Calculated properties

compound & system & method & remark & result \\
\hline
mixed H/Cl-terminated Si(100)-(2×1) made by exchanging 6.8 H per nm² for Cl on dimers fully capped with one H per dimer atom & one impact of a neutral 25 eV Ar atom, projectile launched perpendicular to the surface, aimed to miss chlorine at height 1.9 Å by 1.95 Å and silicon at depth 2.5 Å by 1.23 Å, 0 K substrate, negative depths lie above the highest host atom & r2SCAN molecular dynamics & one trajectory, not a mean & kinetic energy of the projectile at t = 1.2 fs 25.02 eV; kinetic energy of the projectile at t = 7.1 fs 24.96 eV; kinetic energy of the projectile at t = 13 fs 24.42 eV; kinetic energy of the projectile at t = 19.1 fs 22.48 eV; kinetic energy of the projectile at t = 25.5 fs 19.46 eV; kinetic energy of the projectile at t = 32.3 fs 18.45 eV \\
clean monoclinic HfO2(-111) surface & one impact of a neutral 5 eV H atom, normal incidence, impact line 0.80 Å from an O atom 1.2 Å below the top and 1.59 Å from a Hf atom 1.2 Å below the top, slab at 0 K, at peak force on the projectile & r2SCAN molecular dynamics & the total energy wasn't well conserved; one trajectory, not a mean & projectile kinetic energy 0.42 eV \\
reconstructed F-terminated a-Al2O3 surface & one impact of a neutral 25 eV Ar atom, normal-incidence trajectory aimed 0.1 Å off the highest atom (F), 0.07 Å from F at height 1.3 Å above the top and 0.98 Å from top-level Al, slab at 0 K, depths from the highest host atom, positive downward & r2SCAN molecular dynamics & one trajectory, not a mean; a learned potential made the glass & kinetic energy of the projectile at t = 1.2 fs 25.01 eV; kinetic energy of the projectile at t = 7.1 fs 24.85 eV; kinetic energy of the projectile at t = 13 fs 22.83 eV; kinetic energy of the projectile at t = 20.5 fs 9.58 eV; kinetic energy of the projectile at t = 39.8 fs 1.17 eV; kinetic energy of the projectile at t = 67 fs 0.99 eV \\